At the r2SCAN level, an O atom (neighbours Zn at 2.06 Å (which has 3 O), In at 2.13 Å (5 O), In at 2.15 Å (6 O), In at 2.19 Å (5 O); 3.25 Å from the defect) at interstitial H (charge -1; as H on metal; nearest metals Zn at 1.6 Å, Zn at 1.7 Å, In at 3.3 Å, Zn at 3.4 Å and Zn at 3.4 Å) in InGaZnO4 in a low-density amorphous state at 5.24 g/cm³ (remark: such values missed their lab check; a learned potential made the glass; usually not the lowest form at this charge) shows a ¹⁷O NMR quadrupolar coupling parameter C_Q of 2.95 MHz and an EFG asymmetry parameter η of 0.67.